Task: estimate the PET-MAD-S 1.6 (machine-learned potential) result for ZnHgTeSe (Cm) (remark: without LO-TO splitting).
Answer: top zone-centre optical mode 202 cm-1

Q: What does PET-MAD-S 1.6+D3(BJ) (machine-learned potential) give for tetragonal CsRbCd2P2 (P4mm, #99) ((001)-plane biaxial strain: -0.8%) (remark: without LO-TO splitting)?
A: The top zone-centre optical mode is 253 cm-1.

Task: estimate the r²SCAN result for GaAl2As2Sb (P3m1) (remark: without LO-TO splitting).
Answer: top zone-centre optical mode 371 cm-1

Task: estimate the PBEsol result for orthorhombic CdZn2O3 (Imm2, #44) (remark: without LO-TO splitting).
Answer: top zone-centre optical mode 528 cm-1